Computed values

monoclinic LiCaMgSiN3(11-2) [C2/m, No. 12], Li termination above MgSiN by r2SCAN -> outer atoms move out from slab middle (Li) -0.09 Å
InBi [P4/nmm], (100) surface, ending in half a plane of InBi over InBi by r2SCAN+rVV10 -> outer atoms move out from slab middle (In) -0.12 Å, outer atoms move out from slab middle (Bi) -0.55 Å
tetragonal IrGa3(111) [P4_2/mnm, No. 136], Ga termination above half a layer of Ga and 2 Ga by r2SCAN -> outer atoms move out from slab middle (Ga) 0.07 Å
trigonal Zr10Al6O(10-10) [P-31m, No. 162], 2 Al termination above 2 Zr by r2SCAN -> outer atoms move out from slab middle (Al) -0.02 Å
monoclinic CaCrF5(11-2) [C2/c, No. 15], F termination above F, F and Ca2Cr2F4 by r2SCAN+U -> outer atoms move out from slab middle (F) -0.06 Å
orthorhombic BaZr2F11(010) [Ibam, No. 72], half a layer of BaF termination above 2 F by r2SCAN -> outer atoms move out from slab middle (F) -0.17 Å, outer atoms move out from slab middle (Ba) -0.41 Å
Zr4Co2In4Sn [P2/m], (001) surface, ending in half a plane of Sn over ZrIn by r2SCAN -> outer atoms move out from slab middle (Sn) -0.01 Å
cochromite (cobalt chromite), (111) slab, half a layer of Cr termination above Co by r2SCAN+U -> outer atoms move out from slab middle (Cr) -0.06 Å
hexagonal Sc3Ru3GeP2(10-10) [P-62m, No. 189], Sc termination above P by r2SCAN -> outer atoms move out from slab middle (Sc) -0.15 Å
tetragonal Sc2MgGa2(201) [P4/mbm, No. 127], Ga termination above Sc by r2SCAN -> outer atoms move out from slab middle (Ga) 0.03 Å
monoclinic GdBiO4(110) [C2/c, No. 15], O termination above Bi by r2SCAN -> outer atoms move out from slab middle (O) -0.75 Å
monoclinic CuTi(PO4)2(010) [P2_1/m, No. 11], O termination above O and CuTiP2O4 by r2SCAN -> outer atoms move out from slab middle (O) -0.25 Å
orthorhombic CoAl3(010) [Pnma, No. 62], Al termination above CoAl by r2SCAN -> outer atoms move out from slab middle (Al) -0.18 Å
skutterudite iridium triphosphide(100), half a layer of P termination above P and Ir by r2SCAN -> outer atoms move out from slab middle (P) -0.60 Å
orthorhombic SrPdIn(001) [Pnma, No. 62], In termination above Pd by r2SCAN -> outer atoms move out from slab middle (In) -0.18 Å
β-sodium aluminate(100), O termination above NaAl by r2SCAN -> outer atoms move out from slab middle (O) -0.09 Å